Relaxed structures from a DFT study of Au on Zn's site in MgZnO2 (Pmc21)

They can include metastable forms and reference structures, such as a clean host or a free molecule. Learned potentials proposed many of the starting structures, and made any amorphous part.

A periodic cell (AuMg16O32Zn15, charge -1), relaxed in HSE06 with forces of up to 0.25 eV/Å left:
64
Lattice="-6.5291 5.614 5.1527 -6.5291 5.614 -5.1527 -6.5291 -5.614 5.1527" pbc="T T T"
Mg -6.539 4.604 -2.589
Mg -9.791 4.671 -2.576
O -8.178 3.723 -1.996
O -4.896 3.675 -2
O -9.837 6.543 -1.978
Mg -6.52 0.938 -0.036
Mg -3.274 0.938 -0.038
Mg -9.788 0.959 -0.001
Zn -11.426 3.744 0.02
Zn -4.896 3.741 -0.021
Zn -8.164 3.758 -0.021
Mg -9.788 6.576 -0.013
Zn -11.426 9.363 -0.004
O -11.425 1.87 0.335
O -8.133 1.871 0.553
O -4.897 1.854 0.566
O -13.073 4.711 0.591
O -9.779 4.712 0.592
O -6.52 4.69 0.597
O -11.426 7.474 0.573
O -13.063 10.299 0.59
Zn -14.798 1.924 2.52
Zn -8.052 1.924 2.521
Mg -9.782 -1.01 2.564
Mg -6.533 -0.942 2.577
Zn -4.896 1.879 2.552
Mg -13.047 4.633 2.567
Mg -9.804 4.632 2.567
Mg -6.521 4.67 2.567
Zn -11.426 7.421 2.557
Zn -14.695 7.469 2.575
Au -11.42 1.253 2.883
O -8.144 -1.894 3.156
O -4.897 -1.812 3.159
O -13.391 0.82 3.222
O -9.456 0.818 3.227
O -6.483 0.93 3.174
O -14.71 3.769 3.155
O -8.141 3.769 3.155
O -4.897 3.757 3.155
O -11.426 3.9 3.234
O -16.302 6.514 3.167
O -13.071 6.52 3.155
O -9.78 6.52 3.153
Zn -8.16 -1.856 5.131
Mg -6.536 0.962 5.139
Zn -14.68 3.746 5.145
Zn -11.425 3.734 5.146
Zn -8.171 3.746 5.144
Mg -6.533 -4.654 5.153
Mg -13.058 0.968 5.181
Mg -9.791 0.967 5.184
O -8.19 -3.743 5.705
O -14.699 1.875 5.747
O -8.152 1.876 5.75
O -16.318 4.685 5.742
O -9.803 -0.926 5.752
O -11.425 1.875 5.839
O -13.076 4.706 5.766
O -9.775 4.707 5.766
Mg -9.801 -0.944 7.721
Zn -14.684 1.853 7.726
Zn -11.426 1.893 7.841
O -13.079 0.899 8.321

A periodic cell (AuMg16O32Zn15, charge +3), relaxed in HSE06 with forces of up to 0.44 eV/Å left:
64
Lattice="-6.5291 5.614 5.1527 -6.5291 5.614 -5.1527 -6.5291 -5.614 5.1527" pbc="T T T"
Mg -6.461 4.449 -2.656
O -8.152 3.822 -1.99
O -4.865 3.705 -1.939
O -9.816 6.518 -1.945
Zn -11.233 3.936 -0.329
Mg -9.826 0.899 -0.009
Mg -3.345 0.928 -0.008
Mg -6.574 1.035 0.03
Zn -8.157 3.75 -0.006
Zn -4.864 3.712 0.035
Mg -9.784 6.58 0.027
Zn -11.427 9.322 0.009
O -11.583 1.834 0.072
Mg -13.059 6.532 0.081
O -8.25 1.872 0.621
O -6.513 4.632 0.598
O -9.774 4.704 0.636
O -11.442 7.437 0.607
O -13.083 10.283 0.582
O -4.922 1.848 0.669
O -12.835 4.33 0.889
Au -11.804 2.681 1.838
Zn -15.066 2.061 2.447
Mg -6.585 -0.922 2.482
Mg -3.207 -0.903 2.47
Mg -9.812 -1.006 2.589
Zn -4.979 1.817 2.64
Zn -8.133 1.895 2.558
Mg -6.553 4.507 2.574
Mg -9.791 4.698 2.636
Zn -14.748 7.54 2.594
Zn -11.433 7.456 2.584
O -11.193 1.009 2.709
Mg -13.19 4.803 2.871
O -4.896 -1.769 2.969
O -8.143 -1.824 3.23
O -8.206 3.712 3.186
O -4.91 3.701 3.191
O -14.776 3.76 3.196
O -16.319 6.534 3.182
O -9.815 6.553 3.201
O -13.113 6.669 3.216
O -9.865 0.925 3.254
O -6.61 0.87 3.265
O -11.512 3.928 3.347
Mg -6.683 -4.792 4.923
Zn -8.134 -1.92 5.187
Zn -14.749 3.746 5.187
Zn -8.185 3.672 5.157
Mg -9.845 0.939 5.288
Zn -11.46 3.72 5.307
O -8.184 -3.82 5.739
O -13.124 4.744 5.679
O -9.784 4.678 5.691
O -9.738 -0.957 5.779
O -8.169 1.798 5.767
O -14.726 1.896 5.765
O -11.425 1.868 5.847
O -16.361 4.679 5.796
Mg -13.08 0.935 5.867
Mg -9.868 -0.928 7.746
Zn -14.814 1.948 7.757
Zn -11.401 1.893 7.852
O -13.136 0.859 8.065

A periodic cell (AuMg16O32Zn15, charge +1), relaxed in HSE06 with forces of up to 0.23 eV/Å left:
64
Lattice="-6.5291 5.614 5.1527 -6.5291 5.614 -5.1527 -6.5291 -5.614 5.1527" pbc="T T T"
Mg -6.518 4.451 -2.662
Mg -9.776 4.676 -2.546
O -8.182 3.702 -1.999
O -4.874 3.7 -1.967
O -9.808 6.541 -1.964
Mg -6.548 0.98 -0.011
Mg -3.28 0.968 -0.024
Zn -8.135 3.73 -0.029
Zn -4.888 3.748 0.015
Mg -9.829 6.606 -0.007
Zn -11.414 9.324 -0.031
Mg -13.14 0.919 0.096
Zn -11.446 3.862 0.063
Mg -9.821 0.953 0.262
O -9.759 4.718 0.538
O -13.061 10.253 0.548
O -8.155 1.888 0.589
O -4.904 1.86 0.571
O -13.1 4.735 0.589
O -6.524 4.69 0.635
O -11.457 7.468 0.615
O -11.566 1.955 0.796
Zn -14.782 1.895 2.542
Mg -13.079 4.718 2.544
Mg -9.638 4.729 2.49
Mg -9.765 -1.056 2.555
Mg -6.541 -0.919 2.6
Zn -8.09 1.883 2.57
Zn -4.89 1.874 2.553
Mg -16.314 4.699 2.612
Mg -6.478 4.651 2.605
Zn -14.759 7.446 2.596
Zn -11.416 7.438 2.594
Au -11.739 2.031 2.844
O -13.233 0.668 3.061
O -9.58 0.778 3.056
O -11.304 4.001 3.077
O -8.118 -1.901 3.179
O -4.898 -1.853 3.189
O -6.476 0.935 3.199
O -4.856 3.744 3.153
O -14.669 3.756 3.159
O -8.111 3.759 3.166
O -9.746 6.55 3.163
O -13.093 6.555 3.174
O -16.371 6.544 3.346
O -11.565 1.954 4.865
Mg -9.783 0.929 4.965
Mg -13.195 0.849 5.056
Zn -14.677 3.743 5.146
Zn -8.193 3.723 5.138
Zn -11.417 3.949 5.127
Zn -8.201 -1.837 5.152
Mg -6.575 0.998 5.158
O -8.209 -3.721 5.736
O -14.694 1.854 5.734
O -16.327 4.642 5.744
O -9.823 -0.856 5.782
O -8.254 1.855 5.758
O -13.069 4.719 5.77
O -9.781 4.717 5.787
Zn -14.657 1.875 7.723
Zn -11.428 1.89 8.149
O -13.032 0.917 8.389

A periodic cell (AuMg16O32Zn15, charge +3), relaxed in DD-RSH-CAM with forces of up to 0.30 eV/Å left:
64
Lattice="-6.5291 5.614 5.1527 -6.5291 5.614 -5.1527 -6.5291 -5.614 5.1527" pbc="T T T"
Mg -6.478 4.393 -2.692
O -4.878 3.706 -1.951
O -8.159 3.811 -1.997
O -9.822 6.527 -1.946
Zn -11.253 3.938 -0.317
Mg -9.822 0.894 -0.01
Mg -3.352 0.914 -0.013
Mg -6.574 1.012 0.02
Zn -4.879 3.717 0.033
Zn -8.15 3.755 -0.004
Mg -13.069 6.641 0.034
Mg -9.784 6.583 0.024
Zn -11.41 9.338 -0.002
O -11.574 1.826 0.102
O -4.926 1.843 0.645
O -8.241 1.867 0.604
O -6.517 4.637 0.628
O -9.773 4.711 0.621
O -11.438 7.45 0.606
O -13.087 10.277 0.563
O -12.817 4.24 0.919
Au -11.773 2.667 1.861
Zn -15.078 2.072 2.438
Mg -6.591 -0.911 2.49
Mg -3.215 -0.897 2.485
Zn -8.138 1.906 2.542
Mg -9.825 -0.995 2.588
Zn -4.972 1.827 2.614
Mg -6.551 4.522 2.592
Mg -9.789 4.708 2.617
Zn -11.433 7.446 2.592
Zn -14.752 7.521 2.604
O -11.108 1.003 2.687
Mg -13.175 4.78 2.848
O -4.903 -1.758 2.98
O -8.153 -1.814 3.227
O -8.207 3.726 3.177
O -4.907 3.709 3.182
O -14.777 3.77 3.195
O -16.326 6.53 3.191
O -9.818 6.545 3.205
O -13.113 6.639 3.208
O -9.822 0.928 3.266
O -6.603 0.888 3.25
O -11.5 3.912 3.335
Mg -6.675 -4.783 4.939
Zn -8.214 3.691 5.148
Zn -8.149 -1.931 5.183
Zn -14.741 3.741 5.189
Mg -9.851 0.937 5.293
Zn -11.464 3.714 5.304
O -8.198 -3.829 5.731
O -13.121 4.735 5.697
O -9.798 4.682 5.715
O -9.745 -0.955 5.785
O -8.185 1.814 5.769
O -14.728 1.887 5.778
O -16.351 4.682 5.799
Mg -13.084 0.933 5.903
O -11.429 1.858 5.864
Mg -9.866 -0.919 7.746
Zn -14.818 1.949 7.767
Zn -11.401 1.903 7.866
O -13.138 0.868 8.083

A periodic cell (AuMg16O32Zn15, charge +1, net moment 2 μB), relaxed in DD-RSH-CAM with forces of up to 0.14 eV/Å left:
64
Lattice="-6.5291 5.614 5.1527 -6.5291 5.614 -5.1527 -6.5291 -5.614 5.1527" pbc="T T T"
Mg -6.514 4.601 -2.609
Mg -9.788 4.68 -2.578
O -4.902 3.733 -1.991
O -8.162 3.78 -1.989
O -9.779 6.54 -1.969
Mg -9.753 0.911 -0.017
Mg -6.534 0.958 -0.001
Mg -3.268 0.958 -0.003
Zn -8.171 3.749 0.002
Zn -4.903 3.732 0.002
Zn -11.439 3.825 -0.023
Mg -9.789 6.578 -0.001
Zn -11.438 9.339 -0.014
O -4.9 1.849 0.582
O -11.414 1.872 0.569
O -8.172 1.859 0.587
O -13.083 4.71 0.578
O -9.804 4.706 0.603
O -6.534 4.69 0.612
O -11.424 7.465 0.591
O -13.069 10.3 0.594
Mg -9.781 -1.082 2.531
Zn -14.747 1.922 2.544
Mg -13.166 4.748 2.533
Mg -6.538 -0.951 2.589
Zn -8.099 1.853 2.562
Zn -4.89 1.861 2.566
Mg -6.546 4.642 2.582
Mg -9.793 4.723 2.56
Zn -14.71 7.513 2.575
Zn -11.439 7.461 2.58
Au -11.235 1.968 2.739
O -8.141 -1.9 3.156
O -4.891 -1.861 3.151
O -9.658 0.718 3.206
O -13.098 0.894 3.199
O -6.506 0.911 3.187
O -8.206 3.736 3.151
O -4.921 3.739 3.159
O -14.718 3.768 3.161
O -11.528 3.974 3.168
O -16.337 6.538 3.173
O -13.096 6.574 3.187
O -9.786 6.552 3.186
Mg -6.558 -4.692 5.142
Zn -8.177 -1.879 5.135
Mg -6.527 0.969 5.146
Zn -14.682 3.735 5.147
Zn -8.185 3.74 5.148
Mg -13.05 0.938 5.22
Mg -9.757 0.893 5.2
Zn -11.449 3.812 5.202
O -8.153 -3.764 5.735
O -14.675 1.85 5.733
O -11.4 1.874 5.666
O -8.163 1.859 5.737
O -16.329 4.672 5.731
O -9.8 -0.953 5.786
O -13.084 4.711 5.778
O -9.8 4.708 5.759
Mg -9.832 -0.956 7.745
Zn -14.676 1.85 7.726
Zn -11.423 1.876 7.71
O -13.037 0.906 8.326

A periodic cell (AuMg16O32Zn15, net moment 1 μB), relaxed in DD-RSH-CAM with forces of up to 0.11 eV/Å left:
64
Lattice="-6.5291 5.614 5.1527 -6.5291 5.614 -5.1527 -6.5291 -5.614 5.1527" pbc="T T T"
Mg -6.551 4.65 -2.57
Mg -9.794 4.682 -2.573
O -8.192 3.737 -1.99
O -4.915 3.73 -1.992
O -9.826 6.539 -1.971
Mg -9.765 0.928 -0.02
Mg -6.533 0.949 -0.015
Mg -3.261 0.958 0
Zn -4.917 3.738 -0.003
Zn -11.427 3.8 -0.028
Zn -8.166 3.754 -0.004
Mg -9.787 6.584 -0.011
Zn -11.448 9.346 -0.002
Mg -13.051 0.947 0.055
O -11.378 1.896 0.536
O -4.905 1.848 0.569
O -8.158 1.857 0.577
O -13.081 4.707 0.571
O -9.796 4.719 0.597
O -6.536 4.686 0.634
O -11.428 7.465 0.59
O -13.071 10.296 0.606
Mg -9.793 -1.073 2.533
Mg -13.164 4.724 2.528
Mg -6.546 -0.947 2.588
Zn -14.691 1.853 2.586
Zn -8.096 1.864 2.554
Zn -4.896 1.867 2.558
Mg -9.784 4.725 2.557
Mg -6.539 4.665 2.596
Zn -14.718 7.495 2.567
Zn -11.442 7.462 2.581
Au -11.078 2.068 2.678
O -4.902 -1.857 3.135
O -8.147 -1.897 3.16
O -9.606 0.707 3.206
O -13.211 0.822 3.228
O -6.505 0.915 3.185
O -8.186 3.75 3.159
O -4.923 3.743 3.166
O -14.722 3.757 3.159
O -11.514 4.029 3.177
O -16.338 6.518 3.163
O -13.098 6.56 3.174
O -9.783 6.557 3.188
Zn -8.18 -1.888 5.141
Mg -13.072 0.931 5.13
Mg -6.529 0.964 5.141
Zn -14.688 3.727 5.141
Mg -9.769 0.892 5.185
Zn -8.18 3.746 5.157
Zn -11.455 3.796 5.199
O -8.161 -3.76 5.738
O -11.41 1.867 5.681
O -8.167 1.854 5.728
O -16.333 4.676 5.73
O -9.807 -0.954 5.782
O -14.685 1.856 5.755
O -13.09 4.709 5.777
O -9.803 4.706 5.762
Mg -9.828 -0.973 7.743
Zn -14.663 1.848 7.739
Zn -11.43 1.868 7.714
O -13.036 0.912 8.367

A periodic cell (AuMg16O32Zn15, charge -1), relaxed in DD-RSH-CAM with forces of up to 0.18 eV/Å left:
64
Lattice="-6.5291 5.614 5.1527 -6.5291 5.614 -5.1527 -6.5291 -5.614 5.1527" pbc="T T T"
Mg -6.555 4.615 -2.589
O -8.185 3.726 -1.996
O -4.897 3.706 -2.004
O -9.84 6.544 -1.972
Mg -9.791 0.948 -0.024
Mg -6.519 0.933 -0.03
Mg -3.273 0.933 -0.029
Zn -11.426 3.742 0.008
Zn -8.169 3.75 -0.016
Zn -4.896 3.74 -0.018
Mg -9.794 6.569 -0.011
Zn -11.426 9.369 -0.001
O -11.426 1.86 0.264
O -8.14 1.859 0.553
O -4.896 1.851 0.566
O -13.07 4.712 0.596
O -9.781 4.712 0.596
O -6.525 4.679 0.605
O -11.425 7.477 0.577
O -13.067 10.298 0.595
Zn -14.783 1.907 2.53
Zn -8.068 1.907 2.529
Mg -9.767 -0.999 2.563
Mg -6.528 -0.935 2.576
Mg -3.265 -0.935 2.577
Zn -4.896 1.877 2.557
Mg -13.045 4.661 2.572
Mg -9.806 4.661 2.573
Mg -6.523 4.662 2.567
Zn -11.426 7.441 2.566
Zn -14.697 7.473 2.57
Au -11.425 1.266 2.877
O -4.896 -1.813 3.143
O -14.703 3.768 3.148
O -8.148 3.767 3.148
O -8.137 -1.888 3.156
O -6.482 0.93 3.18
O -4.896 3.758 3.156
O -11.426 3.962 3.247
O -16.296 6.504 3.151
O -13.075 6.543 3.166
O -9.776 6.543 3.166
O -13.402 0.8 3.252
O -9.447 0.799 3.252
Mg -6.531 -4.666 5.13
Zn -8.153 -1.865 5.136
Mg -6.527 0.956 5.142
Zn -14.679 3.745 5.141
Zn -8.172 3.746 5.141
Mg -13.069 0.951 5.193
Mg -9.781 0.951 5.194
Zn -11.426 3.741 5.151
O -8.182 -3.755 5.706
O -14.705 1.871 5.743
O -8.146 1.871 5.743
O -16.313 4.684 5.747
O -9.797 -0.935 5.757
O -11.426 1.864 5.821
O -13.08 4.706 5.773
O -9.772 4.706 5.773
Mg -9.799 -0.952 7.719
Zn -14.683 1.859 7.723
Zn -11.426 1.884 7.831
O -13.084 0.89 8.304

A periodic cell (AuMg16O32Zn15, charge +1), relaxed in DD-RSH-CAM with forces of up to 0.39 eV/Å left:
64
Lattice="-6.5291 5.614 5.1527 -6.5291 5.614 -5.1527 -6.5291 -5.614 5.1527" pbc="T T T"
Mg -6.517 4.47 -2.653
Mg -9.777 4.677 -2.551
O -8.178 3.712 -2.001
O -4.874 3.707 -1.973
O -9.811 6.537 -1.962
Mg -6.546 0.98 -0.008
Mg -3.279 0.964 -0.023
Zn -8.142 3.73 -0.024
Zn -4.889 3.747 0.013
Mg -9.822 6.593 -0.009
Zn -11.414 9.327 -0.026
Mg -13.151 0.905 0.109
Zn -11.445 3.865 0.079
Mg -9.808 0.941 0.25
O -8.153 1.881 0.588
O -4.901 1.856 0.569
O -13.101 4.741 0.597
O -9.758 4.721 0.553
O -6.524 4.694 0.632
O -11.451 7.46 0.601
O -13.063 10.248 0.563
O -11.573 1.952 0.793
Zn -14.791 1.893 2.541
Mg -13.089 4.734 2.539
Mg -9.642 4.733 2.497
Mg -9.764 -1.04 2.558
Mg -6.54 -0.922 2.595
Zn -8.091 1.878 2.571
Zn -4.892 1.875 2.556
Mg -16.317 4.701 2.61
Mg -6.484 4.659 2.602
Zn -11.414 7.446 2.585
Zn -14.752 7.453 2.597
Au -11.752 2.042 2.827
O -13.21 0.683 3.059
O -9.568 0.775 3.072
O -11.31 3.994 3.055
O -8.12 -1.897 3.171
O -4.896 -1.847 3.202
O -6.474 0.928 3.197
O -14.669 3.759 3.157
O -8.114 3.764 3.163
O -4.862 3.752 3.15
O -9.751 6.547 3.169
O -13.087 6.556 3.18
O -16.366 6.541 3.348
O -11.576 1.952 4.832
Mg -13.196 0.844 5.049
Mg -9.778 0.92 4.959
Zn -8.194 -1.839 5.149
Zn -8.19 3.724 5.139
Zn -11.419 3.935 5.112
Mg -6.571 0.99 5.151
Zn -14.677 3.743 5.151
O -8.213 -3.727 5.738
O -14.69 1.847 5.728
O -9.822 -0.86 5.784
O -8.25 1.85 5.752
O -16.324 4.643 5.753
O -13.06 4.721 5.764
O -9.791 4.714 5.78
Zn -14.658 1.873 7.727
Zn -11.435 1.889 8.184
O -13.039 0.913 8.411

A periodic cell (AuMg16O32Zn15, charge +2, net moment 1 μB), relaxed in HSE06 with forces of up to 0.27 eV/Å left:
64
Lattice="-6.5291 5.614 5.1527 -6.5291 5.614 -5.1527 -6.5291 -5.614 5.1527" pbc="T T T"
Mg -6.523 4.528 -2.623
Mg -9.795 4.684 -2.561
O -4.916 3.699 -1.959
O -8.182 3.762 -1.98
O -9.793 6.546 -1.955
Mg -6.529 0.964 -0.012
Mg -3.253 0.971 -0.007
Zn -4.906 3.727 0.026
Zn -8.145 3.764 0.002
Mg -13.039 6.601 0
Mg -9.769 6.601 0.018
Zn -11.448 9.32 -0.036
Mg -13.041 0.946 0.144
Mg -9.729 0.909 0.097
Zn -11.429 3.85 0.066
O -13.105 4.712 0.541
O -4.894 1.844 0.586
O -8.138 1.886 0.593
O -9.775 4.719 0.589
O -6.516 4.731 0.627
O -11.411 7.469 0.614
O -13.065 10.28 0.588
O -11.329 1.922 0.83
Mg -9.807 -1.177 2.486
Zn -14.802 1.941 2.536
Zn -8.075 1.881 2.541
Mg -13.229 4.748 2.487
Mg -9.795 4.72 2.539
Mg -6.559 -0.944 2.611
Zn -4.902 1.86 2.56
Mg -6.559 4.656 2.608
Zn -11.447 7.435 2.593
Zn -14.723 7.508 2.582
Au -11.194 1.992 2.869
O -9.702 0.677 3.058
O -13.208 0.843 3.103
O -11.58 3.939 3.07
O -8.153 -1.917 3.16
O -4.904 -1.854 3.192
O -6.523 0.925 3.191
O -8.226 3.733 3.161
O -4.944 3.728 3.153
O -14.742 3.763 3.168
O -16.346 6.545 3.24
O -9.778 6.545 3.181
O -13.11 6.557 3.175
O -11.307 1.928 4.877
Zn -8.196 -1.885 5.127
Mg -9.659 0.834 5.079
Mg -13.056 0.932 5.105
Zn -14.672 3.73 5.142
Zn -8.187 3.739 5.149
Zn -11.45 3.933 5.146
O -8.153 -3.747 5.744
O -8.171 1.859 5.744
O -16.336 4.634 5.701
O -9.807 -0.938 5.8
O -14.622 1.853 5.752
O -13.078 4.705 5.788
O -9.802 4.706 5.763
Zn -14.655 1.833 7.744
Mg -9.858 -0.953 7.77
Zn -11.423 1.892 8.131
O -13.02 0.916 8.427

A periodic cell (AuMg16O32Zn15, charge +2, net moment 1 μB), relaxed in DD-RSH-CAM with forces of up to 0.31 eV/Å left:
64
Lattice="-6.5291 5.614 5.1527 -6.5291 5.614 -5.1527 -6.5291 -5.614 5.1527" pbc="T T T"
Mg -6.541 4.459 -2.633
Mg -9.795 4.686 -2.565
O -8.199 3.738 -1.982
O -4.914 3.696 -1.97
O -9.825 6.54 -1.954
Mg -6.519 0.966 -0.016
Mg -3.253 0.965 -0.009
Zn -4.904 3.728 0.022
Zn -8.141 3.767 0.006
Mg -13.039 6.595 -0.002
Mg -9.759 6.598 0.01
Zn -11.433 9.319 -0.035
Mg -9.715 0.905 0.106
Zn -11.421 3.866 0.078
Mg -13.051 0.933 0.151
O -4.887 1.843 0.583
O -8.124 1.881 0.588
O -13.105 4.72 0.553
O -9.763 4.732 0.598
O -6.505 4.733 0.643
O -11.407 7.459 0.604
O -13.059 10.273 0.597
O -11.304 1.933 0.812
Mg -9.808 -1.16 2.493
Zn -8.061 1.882 2.537
Zn -14.885 1.975 2.516
Mg -13.222 4.749 2.491
Mg -9.772 4.737 2.536
Mg -6.55 -0.942 2.598
Zn -4.921 1.862 2.563
Mg -6.551 4.664 2.616
Zn -11.435 7.428 2.587
Zn -14.732 7.485 2.581
Au -11.119 2.04 2.852
O -9.695 0.677 3.049
O -11.57 3.958 3.045
O -8.149 -1.901 3.152
O -4.902 -1.84 3.206
O -13.391 0.722 3.171
O -6.525 0.913 3.198
O -8.212 3.74 3.16
O -4.935 3.739 3.151
O -14.75 3.782 3.162
O -9.77 6.546 3.188
O -13.106 6.554 3.175
O -16.346 6.534 3.259
O -11.305 1.928 4.848
Zn -8.185 -1.875 5.12
Mg -9.663 0.836 5.054
Mg -13.056 0.928 5.135
Zn -14.673 3.732 5.144
Zn -8.19 3.735 5.149
Zn -11.448 3.932 5.11
O -8.155 -3.744 5.741
O -8.174 1.846 5.735
O -16.328 4.637 5.714
O -9.804 -0.926 5.789
O -14.618 1.856 5.759
O -13.07 4.709 5.777
O -9.806 4.708 5.76
Mg -9.861 -0.936 7.758
Zn -14.654 1.844 7.755
Zn -11.413 1.902 8.179
O -13.015 0.92 8.44

A periodic cell (AuMg16O32Zn15, charge +2, atomic moments summing to 0.9 μB), relaxed in r2SCAN with forces of up to 0.24 eV/Å left:
64
Lattice="-6.5291 5.614 5.1527 -6.5291 5.614 -5.1527 -6.5291 -5.614 5.1527" pbc="T T T"
Mg -6.535 4.543 -2.615
Mg -9.795 4.681 -2.562
O -4.92 3.71 -1.963
O -8.189 3.756 -1.976
O -9.8 6.55 -1.952
Mg -6.531 0.966 -0.012
Mg -3.255 0.975 -0.009
Zn -4.911 3.729 0.018
Zn -8.147 3.759 0.007
Mg -13.044 6.602 0.004
Mg -9.776 6.607 0.025
Zn -11.455 9.322 -0.031
Mg -9.729 0.91 0.084
Mg -13.043 0.951 0.147
Zn -11.43 3.845 0.06
O -13.106 4.711 0.54
O -4.896 1.844 0.587
O -8.14 1.882 0.597
O -9.776 4.722 0.588
O -6.518 4.736 0.622
O -11.417 7.468 0.615
O -13.065 10.285 0.592
O -11.332 1.921 0.797
Mg -9.805 -1.178 2.487
Mg -13.22 4.742 2.488
Mg -9.786 4.717 2.541
Mg -6.564 -0.946 2.608
Zn -14.773 1.919 2.553
Zn -8.09 1.881 2.55
Zn -4.901 1.865 2.559
Mg -6.553 4.658 2.601
Zn -11.452 7.44 2.595
Zn -14.722 7.508 2.583
Au -11.212 1.977 2.859
O -9.656 0.672 3.075
O -13.219 0.836 3.089
O -11.558 3.968 3.085
O -8.152 -1.92 3.159
O -4.906 -1.845 3.184
O -6.52 0.928 3.192
O -8.213 3.739 3.16
O -4.941 3.729 3.154
O -14.735 3.754 3.168
O -16.346 6.538 3.231
O -9.778 6.547 3.179
O -13.111 6.552 3.178
O -11.313 1.924 4.897
Zn -8.202 -1.891 5.128
Mg -9.664 0.839 5.088
Mg -13.065 0.932 5.072
Zn -14.674 3.731 5.145
Zn -8.178 3.741 5.151
Zn -11.444 3.929 5.154
O -8.159 -3.749 5.749
O -14.625 1.85 5.748
O -8.17 1.86 5.745
O -16.338 4.639 5.702
O -9.811 -0.94 5.8
O -13.08 4.709 5.788
O -9.793 4.712 5.767
Zn -14.651 1.828 7.741
Mg -9.852 -0.963 7.767
Zn -11.423 1.897 8.12
O -13.019 0.912 8.432

A periodic cell (AuMg16O32Zn15, net moment 1 μB), relaxed in DD-RSH-CAM with forces of up to 0.12 eV/Å left:
64
Lattice="-6.5291 5.614 5.1527 -6.5291 5.614 -5.1527 -6.5291 -5.614 5.1527" pbc="T T T"
Mg -6.532 4.55 -2.615
Mg -9.772 4.674 -2.562
O -8.175 3.712 -1.993
O -4.88 3.727 -1.994
O -9.815 6.538 -1.972
Mg -9.795 0.946 0.046
Mg -3.26 0.945 -0.018
Mg -6.529 0.953 -0.001
Zn -8.141 3.729 -0.011
Zn -4.878 3.736 -0.004
Zn -11.42 3.801 -0.03
Mg -9.791 6.574 -0.014
Zn -11.406 9.341 -0.001
O -11.47 1.891 0.535
O -4.888 1.847 0.571
O -8.159 1.855 0.584
O -13.057 4.711 0.591
O -9.769 4.704 0.573
O -6.513 4.658 0.632
O -11.423 7.461 0.593
O -13.047 10.287 0.579
Mg -9.694 4.723 2.532
Mg -9.775 -0.961 2.582
Mg -6.527 -0.929 2.578
Zn -14.746 1.871 2.556
Zn -8.162 1.856 2.585
Zn -4.899 1.868 2.56
Mg -6.495 4.642 2.591
Mg -16.313 4.665 2.594
Mg -13.065 4.723 2.555
Zn -14.721 7.459 2.585
Zn -11.407 7.456 2.583
Au -11.772 2.067 2.691
O -4.889 -1.854 3.135
O -8.131 -1.871 3.161
O -13.244 0.719 3.207
O -9.645 0.829 3.226
O -6.499 0.928 3.181
O -4.869 3.743 3.168
O -14.666 3.756 3.161
O -8.13 3.757 3.159
O -11.345 4.022 3.181
O -16.348 6.525 3.212
O -13.071 6.561 3.186
O -9.746 6.562 3.171
Mg -6.561 -4.69 5.132
Zn -8.162 -1.86 5.147
Mg -9.78 0.931 5.131
Mg -6.535 0.965 5.141
Zn -8.165 3.731 5.142
Mg -13.083 0.89 5.181
Zn -14.678 3.745 5.155
Zn -11.4 3.789 5.194
O -8.166 -3.756 5.729
O -14.684 1.855 5.73
O -11.442 1.862 5.69
O -9.791 -0.928 5.786
O -8.165 1.859 5.755
O -16.315 4.684 5.757
O -13.053 4.7 5.76
O -9.767 4.705 5.779
Zn -14.659 1.885 7.72
Zn -11.422 1.871 7.717
O -13.04 0.906 8.316
